Simulation summary

1. Ru (0001), bare, reaction Hf(NMe2)4 → C8H23HfN4* + H* (by C-H scission; Hf(NMe2)4 = tetrakis(dimethylamido)hafnium) at a full inhibitor layer of 1,3-dimethylimidazol-2-ylidene (bound by IMe → C5H7N2* + ½ H2; 3.8 per nm²), 1.57 nm² periodic slab model: optB88-vdW//r2SCAN+rVV10 (remark: not checked against measurements; a product has no bond to the surface, and might desorb) reaction energy from the separated reactants to the adsorbed products 0.42 eV